Computed values

β-Ga2O3 (C2/m) containing Ge_Ga defects at 9.5×10²⁰ cm⁻³ (2.5% of all Ga sites), neutral dopant in a periodic supercell, site coordinated by 4 O, undoped r2SCAN lattice parameters, C_s site symmetry, without SOC by LAK on r2SCAN geometries (remark: the same calculation in HSE06 missed its lab check; another form is close in energy, and other methods may prefer it) -> rigid-band blue shift of the absorption edge of the undoped host at the same electron density 1.027 eV, rigid-band electron optical effective mass of the undoped host at equal carrier density 0.427 m0, unscreened plasma frequency ħω_p (rigid-band model of the undoped host, same electron density) 1.75 eV
oxygen vacancy near the a-SiO2/a-InGaZnO4 interface, 1.5 Å deep in a-SiO2 from interface 2, bonded to 2 Si, for E_F at the valence band edge of a-InGaZnO4 and O2 molecules as the reservoir by r2SCAN (remark: one site in one model; includes a wider rearrangement of the stack; not converged with the cell's size; not checked against measurements) -> formation energy of the defect with charge q = +2 -0.97 eV
tin-doped silicon (Fd-3m) with a substitutional dopant concentration of 3.9×10²⁰ cm⁻³ (0.781 at.%), neutral dopants arranged periodically, fixed undoped r2SCAN cell, without spin-orbit interaction by HSE06 on r2SCAN geometries (remark: this method missed its lab check) -> calculated doping-induced change in the separation of the host-like conduction and valence band edges -0.023 eV
silicon (space group Fd-3m), Co on Si's site at the Frank partial of interstitial type, Burgers vector 1/3⟨111⟩, line along ⟨110⟩, fault plane (111), core structure: 5/7 ring, with every atom fourfold, one defect per 15.4 Å of line by HSE06 on r2SCAN geometries (remark: the same calculation in r2SCAN missed its lab check) -> defect–dislocation interaction energy at E_F = E_g/2 above the VBM, attraction counted as positive, charge 0 at the core and -1 in bulk 1.55 eV, E_b to the dislocation (q = +1, E_b > 0 attractive) 1.68 eV, E_b to the dislocation (q = 0, E_b > 0 attractive) 1.59 eV, E_b to the dislocation (q = -1, E_b > 0 attractive) 1.22 eV
isolated system of one neutral sulfur atom and one neutral potassium atom, lowest electronic state found, classical scattering, repulsive part of the potential, vs. center-of-mass energy by scalar-relativistic ωB97M-V (remark: not checked against measurements) -> transport cross section at 100 eV 3.41 Å², transport cross section at 300 eV 1.97 Å², transport cross section at 1000 eV 0.850 Å², transport cross section at 3000 eV 0.367 Å²
m-hafnium oxide, native hafnium interstitial, overall spin moment 1 μB when the defect charge is +1, 0 μB when it is 0, metastable arrangement when it is +1 by HSE06 (remark: such barriers missed their lab check, and real ones can be far lower) -> classical barrier to electron trapping by the defect in charge state +1, from configuration-coordinate curves 0.05 eV, nonradiative electron capture barrier in the Marcus approximation, charge state +1 before capture 0.04 eV
gaseous MnCp, name: (cyclopentadienyl)manganese by ωB97X-D3(BJ) -> Hirshfeld charge of the manganese atom 0.21 e, Hirshfeld charge on the Cp ligand -0.20 e, Hirshfeld spin on Mn 5.68, sum of Hirshfeld atomic spin populations over the Cp ligand 0.32
beta-silicon nitride (space group P63/m), carbon–carbon complex (C_N–C_Si), charge -3, C1 symmetry, local vibrational mode: the 2nd highest of 2 found about its light atoms, in a phonon gap by HSE06 at r2SCAN's lattice (remark: its lab check passed, but had no case like this; further local modes may be missing; may lie within the host's longitudinal optical band) -> wave number within the harmonic approximation 767 1/cm
sublimation reaction 2 PbBr2(s) → Pb2Br4(g), chain structure, space group Pnma, 4 formula units per primitive cell by rev-vdW-DF2 (remark: this method missed its lab check on differences between like compounds; probably too high, as the crystal has no thermal expansion or disorder; the crystal's vibrations may need more k-points) -> entropy of sublimation at 298 K and 1 bar 212 J/(mol K)
Si–N bond cleavage in Si(NH2)F2-NHSiH3 (silicon nitride cluster model) via acid hydrolysis with aqueous H3O⁺, plus 3 explicit H2O, etchant conc. 1 M, proceeding associatively by LC-ωPBE-D3(BJ)/SMD//B3LYP-D4 (remark: this method missed its lab check) -> free energy of the pre-reaction complex with respect to the isolated reactants at 25 °C 31.8 kJ mol⁻¹, free energy of the Si–O bond-forming transition state TS1 relative to the isolated reactants at 25 °C 40.7 kJ mol⁻¹, G_rel of the 1st intermediate (adduct, T = 25 °C, referenced to separated reactants) -11.4 kJ mol⁻¹, ΔG(IM2) relative to isolated reactants (adduct, T = 25 °C) -13.4 kJ mol⁻¹, free energy of the third transition state (2 hydrogen transfers) relative to the isolated reactants at 25 °C -6.5 kJ mol⁻¹, Int3 adduct free energy vs. free reactants (25 °C) -36.0 kJ mol⁻¹
gas-phase ion-pair formation e⁻ + AuMe(CNMe) → AuMe⁺ + CNMe⁻ (as loosely held pieces) + e⁻, CNMe: methyl isocyanide by CCSD(T)//ωB97X-D3(BJ) (remark: not checked against measurements) -> thermochemical threshold at 0 K 11.42 eV
Cl-covered Si(001)-2×1, with one C atom just under the site, reaction H2(g) + Cl* → H* + HCl(g) (exchange with a surface group; the two bonds swap partners) at a surface Si atom, lateral cell area of 2.36 nm² by transition-state theory on r2SCAN+rVV10 (remark: not checked against measurements) -> base-10 logarithm of the per-site rate (s⁻¹, per free site) of barrier crossing from the gas at 1 Torr and 400 °C -10.4, base-10 logarithm of the per-site rate (s⁻¹, per free site) of barrier crossing from the gas at 1 Torr and 600 °C -7.1, base-10 logarithm of the per-site rate (s⁻¹, per free site) of barrier crossing from the gas at 1 Torr and 800 °C -5.0, base-10 logarithm of the per-site rate (s⁻¹, per free site) of barrier crossing from the gas at 1 Torr and 1000 °C -3.6
wurtzite AlN with B on 4.17% of the cation sites, (0001) film at -2% biaxial strain, one quasi-random Al46B2N48 cell, single domain by r2SCAN+rVV10 (remark: not checked against measurements) -> e33 1.10 C/m², e31 -0.69 C/m², e15 -0.43 C/m², effective piezoelectric stress coefficient e31,f of a clamped film -0.96 C/m²
O2 on S's site in free-standing monolayer 1T-HfS2 by dielectric-dependent range-separated hybrid r2SCAN (remark: the same atoms are lower as another defect; one charge is never the lowest in HSE06 (negative U); such values missed their lab check) -> (2+/1+) CTL above the VBM 0.58 eV, (2+/1+) CTL below the CBM 2.47 eV, ε(+2/+1) − E_vac -6.91 eV
Cl⁻ formation from gas-phase TiCl by electron attachment with loss of atomic Ti by r2SCAN-D4//ωB97X-D3(BJ) (remark: not checked against measurements; a ground state's spin is unsure) -> thermochemical threshold at 0 K 1.58 eV
an O vacancy near the interface of amorphous HfO2 on amorphous InGaZnO4, 1.1 Å into the amorphous HfO2 from interface 1, total charge 0, reaction: the O vacancy + H2 → 2 H on its cations by r2SCAN (remark: one path at one site in one model; may include a change elsewhere in the stack; not checked against measurements) -> FS energy referenced to the separated reactants, neutral site and gas-phase H2 -1.64 eV
zinc-blende Si0.5Ge0.5, sulfur incorporated on the silicon sublattice, atomically ordered alloy, net magnetization 1 μB/cell (q = +1), 0 μB/cell (q = 0) by DD-r2SCAN (remark: such values missed their lab check) -> vertical optical emission energy, conduction band to defect, charge +1 before capture 0.34 eV, vertical defect-to-conduction-band transition energy, initial charge 0 0.39 eV, E_em for hole capture at q = 0 (vertical, if radiative) 0.70 eV, vertical excitation energy from the VBM to the defect level, initial charge state +1 0.76 eV
O at an interstitial site in amorphous In-Ga-Zn oxide (In:Ga:Zn = 1:3:2 at. ratio), peroxo site, q = 0 geometry: d(O–Ga) = 1.87 Å, d(O–Zn) = 2.06 and 2.44 Å, d(O′–Zn) = 1.94 and 1.99 Å by r2SCAN (remark: a learned potential made the glass; not checked against measurements, and a related check on crystals missed; a single hole may be bound too weakly; one site in one model) -> effective correlation energy U -0.51 eV
Ge on Se's site in free-standing monolayer GeSe (puckered) by dielectric-dependent range-separated hybrid r2SCAN (remark: the same atoms are lower as another defect; such values missed their lab check) -> (1+/0) CTL above the VBM 0.31 eV, (1+/0) CTL below the CBM 2.35 eV, ε(+1/0) − E_vac -5.21 eV, (0/1-) CTL above the VBM 1.53 eV, (0/1-) CTL below the CBM 1.13 eV, ε(0/-1) − E_vac -3.99 eV
isolated system of one neutral copper atom and one neutral bromine atom, lowest electronic state found, interaction energy divided by the bare nuclear Coulomb repulsion by scalar-relativistic r2SCAN (remark: not checked against measurements) -> Coulomb screening function at an internuclear distance of 2 Å -0.000456
a Si dangling bond (backed by three C) near the interface of SiO2 on the polar faces of 4H-SiC, 0.8 Å into the 4H-SiC from interface 1, the Si face, (0001), of 4H-SiC against SiO2, total charge -1, reaction: Si-H → H in one of that atom's back bonds by r2SCAN (remark: one path at one site in one model; the bonds that change differ from those named; only H's modes are counted; the same calculation in HSE06 missed its lab check) -> ZPE(TS) − ZPE(initial state), H isotope -0.075 eV, ZPE correction to E_a,fwd with D in place of H -0.053 eV, zero-point energy correction to the reverse barrier for hydrogen -0.086 eV, ZPE correction to the reverse activation energy (D) -0.061 eV, reaction-energy shift from zero-point motion for ¹H 0.011 eV, reaction ZPE change, products minus reactants, with D 0.007 eV
titanium diantimonide (space group I4/mcm), r2SCAN-relaxed structure by HSE06 + Boltzmann transport with a constant relaxation time (remark: the same calculation in r2SCAN missed its lab check on Hall coefficients for a constant mean free path) -> normal Hall coefficient at 295 K (low field along a, negative for n-type conduction) -69.8 ×10⁻¹⁰ m³/C, low-field ordinary Hall coefficient R_H at 295 K for B ∥ c 37.7 ×10⁻¹⁰ m³/C, direction-averaged initial slope dρ_H/dB of the ordinary Hall resistivity at 295 K (negative if electron-like) -34.0 ×10⁻¹⁰ m³/C
the gas-phase dissociative ionization e⁻ + SiMe2(NCO) → SiMe2⁺ + NCO + 2 e⁻ by PBE0-D3(BJ)//ωB97X-D3(BJ) (remark: not checked against measurements) -> thermochemical threshold at 0 K 11.82 eV
Sc2Au2Sn (space group P4/mbm), r2SCAN structure by r2SCAN + Boltzmann transport with a constant mean free path (remark: this method missed its lab check; the bands' parts of the mean Hall coefficient nearly cancel, so unequal scattering could change even its sign; so anisotropic that a polycrystal's value can lie far from the mean) -> normal Hall coefficient at 295 K (low field along a, negative for n-type conduction) -1.52 ×10⁻¹⁰ m³/C, low-field ordinary Hall coefficient R_H at 295 K for B ∥ c 8.48 ×10⁻¹⁰ m³/C, direction-averaged initial slope dρ_H/dB of the ordinary Hall resistivity at 295 K (negative if electron-like) 1.82 ×10⁻¹⁰ m³/C